Computed values

[Cu(C6H12NO4)(H2O)2]⁺ cation in water, octahedral, doublet, ligand bound by 2 alcohol OH, 1 amine N and 1 carboxyl O, protonated at coordinated alcohol O ×2; ligand, in any protonation state: bicinate; B3LYP-D4/C-PCM with 12 explicit outer waters; average Cu–O(carboxyl) bond length 1.952 angstrom; mean copper–amine nitrogen bond length 2.109 angstrom; mean bond length from Cu to the ligand's alcohol OH 2.431 angstrom; mean Cu–O(water) bond distance 2.026 angstrom; number of solute–H···OH₂ hydrogen bonds to the outer waters 6; number of hydrogen bonds accepted from outer-sphere water molecules 5